Crystal; System; Method; Remark; E_seg relative to a substitutional site in bulk Ir (negative if bound) [eV]
niobium at the Σ3 (112)[1-10] symmetric tilt grain boundary in fcc iridium; substituting for Ir 0.5 Å from the boundary plane, one solute atom per 0.72 nm²; DFT (r2SCAN); this method missed its lab check; 0.27